DFT results

Compound & Space group & System & Functional & Remark & Defect formation enthalpy ΔH$_f$ [eV] \\
\hline
Al$_3$Ga$_4$As$_7$ & C2 & neutral vacant Ga site (VGa) (site 1 of 2), relative to the pure elements, supercell of 56 atoms & LDA & doubtful: it includes the strain energy of another functional's geometry & 3.72 \\
NiCo$_4$Nb & F$\bar{4}$3m & neutral Nb antisite on the Ni site (NbNi), relative to the pure elements, supercell of 24 atoms & PBEsol & - & -0.79 \\
Co$_5$Fe$_9$Mn$_2$ & P4/mmm & neutral vacant Mn site (VMn) (site 2 of 2), relative to the pure elements, supercell of 32 atoms & MACE-MPA-0 (machine-learned potential) & - & 1.54 \\
MoWSSe$_3$ & P2$_1$/m & neutral vacant W site (VW), relative to the pure elements, supercell of 24 atoms & r2SCAN+D3(BJ) & - & 5.03 \\
PbCd3S4 & Pm & neutral Cd vacancy (site 1 of 3), 32-atom cell, from the pure elements & r2SCAN & - & 3.19 \\
Ge5Si & P2/m & neutral Ge vacancy (site 1 of 5), 72-atom cell, Si-rich & PBEsol & doubtful & 2.41 \\
MgBaO$_2$ & P3$_1$21 & neutral vacant Ba site (VBa), relative to the pure elements, supercell of 36 atoms & SevenNet-l3i5 (machine-learned potential) & - & 6.23 \\
Ru2Rh9Pt & P4/mmm & neutral Rh vacancy (site 3 of 4), 48-atom cell, from the pure elements & r2SCAN+D3(BJ) & - & 2.31 \\
CoMgB & P4/nmm & neutral Co antisite on the B site (CoB), relative to the pure elements, supercell of 24 atoms & r2SCAN & - & 2.52 \\
Sc$_5$As$_3$ & P6$_3$/mcm & neutral native As interstitial ($\mathrm{As_{i}}$), supercell size: 32 atoms, chemical potential limit: As-rich & PET-OMat-S (machine-learned potential) & - & -1.33 \\
MnCuIn$_2$S$_4$ & I$\bar{4}$2m & neutral vacant In site (VIn), relative to the pure elements, supercell of 32 atoms & LDA & doubtful: it includes the strain energy of another functional's geometry & 0.18 \\
MnMgO$_2$ & P2$_1$/m & neutral native O interstitial ($\mathrm{O_{i}}$), relative to the pure elements, supercell of 32 atoms & PBEsol & - & 1.79 \\
Ir$_4$YCa & F$\bar{4}$3m & neutral interstitial H ($\mathrm{H_{i}}$), relative to the pure elements, supercell of 24 atoms & PET-OMat-S (machine-learned potential) & - & 0.22 \\
Ga$_6$P$_3$As$_2$Sb & Pmm2 & neutral Sb antisite on the P site (SbP) (site 2 of 3), relative to the pure elements, supercell of 24 atoms & PET-OMat-S (machine-learned potential) & - & 0.76 \\
Co$_3$Mn$_5$ & Cmmm & neutral vacant Co site (VCo) (next to 2 Co and 10 Mn), supercell size: 32 atoms, chemical potential limit: Mn-rich & PET-OMat-S (machine-learned potential) & - & 2.14 \\
Y3In4 & R-3 & neutral Y vacancy, 28-atom cell, Y-rich & HSE06 & doubtful: it includes the strain energy of another functional's geometry & 1.29 \\
GeSi$_{11}$ & P31m & neutral vacant Si site (VSi) (site 4 of 5), supercell size: 36 atoms, chemical potential limit: Ge-rich & HSE06 & doubtful: it includes the strain energy of another functional's geometry & 4.29 \\
CdAgKS$_2$ & P2/c & neutral vacant Cd site (VCd), relative to the pure elements, supercell of 30 atoms & r2SCAN+SOC & doubtful: it includes the strain energy of another functional's geometry & 2.86 \\
ZrGaSe & P4/nmm & neutral Ga interstitial, 24-atom cell, from the pure elements & PBEsol & - & 0.77 \\
CdV$_2$Br$_6$ & - & neutral vacant Br site ($\mathrm{Va_{Br}}$) (next to 3 V) in a sheet, relative to the pure elements, supercell of 27 atoms & LDA & not the ground state; doubtful: it includes the strain energy of another functional's geometry & 4.06 \\
YLa$_2$Mg & C2/m & neutral vacant La site (VLa) (13-fold site), relative to the pure elements, supercell of 32 atoms & r2SCAN+SOC & doubtful: it includes the strain energy of another functional's geometry & 1.90 \\
In$_2$NP & Cm & neutral vacant In site (VIn) (site 1 of 6), relative to the pure elements, supercell of 36 atoms & r2SCAN & - & 3.68 \\
SnCdNa$_2$Cl$_6$ & R3 & neutral native Cl interstitial ($\mathrm{Cl_{i}}$), relative to the pure elements, supercell of 40 atoms & r2SCAN & - & 0.65 \\
CuLi$_2$As & P$\bar{3}$m1 & neutral vacant Li site (VLi) (site 2 of 2), relative to the pure elements, supercell of 32 atoms & HSE06 & doubtful: it includes the strain energy of another functional's geometry & 1.02 \\